| Compound | Symmetry | Method | Result |
|---|---|---|---|
| LaMgZn5 | Pnma | r²SCAN | average QTAIM atomic volume of La 23.0 Å^3; average QTAIM atomic volume of Mg 7.0 Å^3; average QTAIM atomic volume of Zn 19.4 Å^3 |
| C10H6CdN12 | I4_1/amd | r2SCAN+rVV10 | average QTAIM atomic volume of Cd 15.2 Å^3; average QTAIM atomic volume of C 8.8 Å^3; average QTAIM atomic volume of N 14.0 Å^3; average QTAIM atomic volume of H 6.4 Å^3 |
| Cs2CO3 | P21/c | r²SCAN | average QTAIM atomic volume of Cs 35.2 Å^3; average QTAIM atomic volume of C 3.7 Å^3; average QTAIM atomic volume of O 17.4 Å^3 |
| Sr3AgSi2 | Pnma | r²SCAN | average QTAIM atomic volume of Sr 22.6 Å^3; average QTAIM atomic volume of Ag 27.6 Å^3; average QTAIM atomic volume of Si 42.5 Å^3 |
| FeCo4 | C2/m | r²SCAN | average QTAIM atomic volume of Fe 10.8 Å^3; average QTAIM atomic volume of Co 11.2 Å^3 |
| Nb1 Pd8 Zn2 | C2/m | r²SCAN | average QTAIM atomic volume of Nb 12.6 Å^3; average QTAIM atomic volume of Pd 15.9 Å^3; average QTAIM atomic volume of Zn 11.4 Å^3 |
| Ag1 Se2 Te1 | P4/mmm | r2SCAN+rVV10 | average QTAIM atomic volume of Ag 19.5 Å^3; average QTAIM atomic volume of Te 25.0 Å^3; average QTAIM atomic volume of Se 24.6 Å^3 |
| Ag1 Au1 Ba4 O6 | Cmcm | r²SCAN | average QTAIM atomic volume of Ag 19.4 Å^3; average QTAIM atomic volume of Ba 23.8 Å^3; average QTAIM atomic volume of Au 18.2 Å^3; average QTAIM atomic volume of O 14.5 Å^3 |